compound  space group  method  remark  highest-frequency Γ mode without LO–TO splitting [1/cm]
thallium lithium nickel fluoride (TlLiNiF4)  I4mm  PET-OMat-S (machine-learned potential)  without LO-TO splitting  467
yttrium scandium aluminum nitride (YSc2AlN4)  I-4m2  PET-OMat-S+D3(BJ) (machine-learned potential)  without LO-TO splitting  633